Calculated properties

TlEuMo2O8 [Pbcn]; r2SCAN; μ_Eu 5.94 μ_B
francium rubidium iridium fluoride (Fr2RbIrF6) [Fm-3m]; r²SCAN + SOC; r2SCAN gap with SOC 2.76 eV
triclinic RbNbO3; r2SCAN; energy separation ΔE to the next valence band 0.09 eV
TlGaI4 [P21/c]; r²SCAN+rVV10 shifted to the HSE06 gap; optical absorption edge at 1 μm⁻¹ (direct transitions only) 3.55 eV; theoretical onset–gap separation (E_onset − E_gap) 0.13 eV; optical absorption edge at 10 μm⁻¹ (direct transitions only) 3.86 eV; α_direct at λ = 589 nm 0.00 per μm; theoretical maximum power conversion efficiency of a 0.5 μm thick solar cell from direct absorption 1.1 %
strontium cerium copper selenide (SrCeCuSe4) [P2_1/m]; r²SCAN+rVV10; magnetic moment 0.00 Bohr magnetons per atom
lithium protactinium plutonium sulfide (LiPa2PuS4) [P2/m]; r2SCAN; Bader partial charge averaged over Li sites 0.91 e; Bader partial charge averaged over Pa sites 1.70 e; Bader partial charge averaged over Pu sites 1.52 e; Bader partial charge averaged over S sites -1.46 e
Ag7Zn2Al2 intermetallic [Imm2]; r2SCAN; plasma energy 6.89 eV; rms band velocity at the Fermi level 11.0 ×10⁵ m/s; λ × ρ0 11.9 ×10⁻¹⁶ Ω m²; ωp,min 6.32 eV; maximum plasma energy ħω_p 7.68 eV; resistivity–mean free path product along the best axis 9.96 ×10⁻¹⁶ Ω m²
GeBr3Cl [Pmn21]; r²SCAN+rVV10 shifted to the HSE06 gap; n(0) 1.82; electronic part of the relative permittivity (εel) 3.30; refractive index n (λ = 589 nm) 1.86; birefringence Δn at long wavelengths 0.045; birefringence value (Δn) at λ = 589 nm 0.051; V-number 28